First-principles data

At the hybrid DFT (HSE06) level, In2GaAlAs4 (space group R3m) shows a calculated widest band gap in the vicinity of the Fermi level of 0.774 eV and a calculated energy gap between occupied and unoccupied states of 0.774 eV. According to SOGGA, Sr3Au2Pb4 (space group C2/m) has an average volume per atom of 29 Å^3/atom. According to DFT (r2SCAN), Cu3PS4 (space group Pmn21) has a formation energy from the elements of -0.4 eV/atom. At the DFT (r2SCAN) level, AgBC₄P₂N₂ (space group Cmm2, no. 35) shows a formation energy from the elements of 0.6 eV/atom. At the PET-OMat-S (machine-learned potential) level, a Sb atom occupying a S lattice site in Be₂SSe (space group I-42d, no. 122) (on 1 of 8 sublattice sites) shows a substitutional energy of 3.9 eV. According to hybrid DFT (HSE06), Mg10NiRh11P2 (space group Cm) has a DOS near EF (about ±0.4 eV) of 0.247 states/eV per atom. According to PET-OMAD-S (machine-learned potential), In₅AlAs₂P₄ (space group P1, no. 1) has a polycrystalline longitudinal sound velocity of 4.623 km/s, a transverse sound velocity vt of the polycrystalline aggregate of 2.477 km/s and a Debye characteristic temperature from elastic data of 280.2 K. According to r²SCAN+D3(BJ)-ATM, Sr₂Ag₅Zn₅ (space group Pmmm, no. 47) has a DOS near EF (about ±0.4 eV) of 0.413 states/eV per atom. According to hybrid DFT (HSE06), a Ga atom occupying a Ge lattice site in Y₃NiAl₃Ge₂ (space group P31m, no. 157) (on 1 of 6 sublattice sites) has a DOS near EF (about ±0.4 eV) of 0.363 states/eV per atom. According to DFT (r2SCAN), PtCu4 (space group I4/m) has a DOS near EF (about ±0.2 eV) of 0.312 states/eV per atom. According to DFT (r2SCAN), a Pt atom occupying a Ti lattice site in L12 TiPd₃ (on 1 of 8 sublattice sites) has an a-axis lattice constant of 3.903 Å, a mean distance between the dopant and its 12 nearest neighbours of 2.796 Å and an atomic volume change ΔΩ/Ω0 of 0.364 %. At the DFT (r2SCAN) level, NbVMo₈Si₆ (space group C2, no. 5) shows an a-axis lattice constant of 10.82 Å, a unit cell dimension b of 9.657 Å and a cell length c of 4.872 Å. According to hybrid DFT (HSE06), Mo substituting for Ge in L12 Ni3Ge (space group Pm-3m) (11.1% Mo) has a DOS near EF (about ±0.4 eV) of 0.292 states/eV per atom. According to r²SCAN+D3(BJ), a sheet of alpha-SnO (space group P4/nmm) (3 layers) has an ionization potential of 4.4 eV. Measurements on SnO (P4/nmm) find an ionisation energy of 4.65 eV (film, p-type, measured in air, photoelectron spectroscopy in air). At the r²SCAN+rVV10 level, Ag substituting for Cu in BaYCuNiO5 (space group P4mm) (1 in 4) shows a DOS near EF (about ±0.4 eV) of 0.271 states/eV per atom, a spin polarization near the Fermi level of 50.34 %, a net μ_spin per cell of 3.684 μB and a largest single-site spin moment (m_max) of 1.147 μB. According to DFT (PBEsol), Y2Sc2Cu4O4Te3Se (space group I4mm) has an orientationally averaged effective hole mass (harmonic average) of 0.443 m_0. At the DFT (r2SCAN) level, a (110)-oriented surface of CaYAuSn (space group F-43m, no. 216) (10.3 Å thick) shows an average nearest-neighbour interatomic distance of 3.006 Å, a film thickness (nucleus to nucleus) of 8.359 Å and a shortest nearest-neighbor distance of 2.924 Å. According to r²SCAN+rVV10, a P atom occupying a S lattice site (site 4 of 4) in Zr₂CoS₄ (space group Cm, no. 8) (12.5% P doping) has a DOS near EF (about ±0.4 eV) of 0.238 states/eV per atom, a spin polarization near the Fermi level of -56.90 %, a net μ_spin per cell of 3.023 μB and a largest single-site spin moment (m_max) of 1.696 μB. At the DFT (PBEsol) level, the (100) surface of Zr6PtPd (space group I4/mmm) (4.7 Å film) shows a surface energy γ of 1.7 J/m². According to r²SCAN+rVV10, a neutral Se vacancy defect (site 1 of 3) in BaAg₂GeSSe₃ (space group P1, no. 1) (vs. pure elements, 32 atoms/cell) (remark: doubtful: it includes the strain energy of another functional's geometry) has a formation energy of 2.0 eV. At the DFT (r2SCAN) level, a Fe atom occupying an Al lattice site in HfZrInAl (space group P4mm, no. 99) (on 1 of 8 sublattice sites) (remark: doubtful) shows a net μ_spin per cell of 0.157 μB. According to hybrid DFT (HSE06), Fr₅HF₄ (space group I4/m, no. 87) has an a-axis lattice constant of 9.905 Å, a cell length c of 6.267 Å, a ρ_calc of 6.440 g/cm³, an average nearest-neighbour interatomic distance of 3.098 Å and a shortest nearest-neighbor distance of 3.089 Å. According to optPBE-vdW, a (10-10)-oriented surface of Zr₆CuTe₂ (space group P-62m, no. 189) (6.6 Å thick) has a DOS near EF (about ±0.2 eV) of 1.527 states/eV per atom. According to DFT (r2SCAN), a (100)-oriented surface of LaCuZnGa₂ (space group I-4m2, no. 119) (6.4 Å thick) has an average nearest-neighbour interatomic distance of 2.612 Å, a film thickness (nucleus to nucleus) of 4.456 Å and a shortest nearest-neighbor distance of 2.412 Å.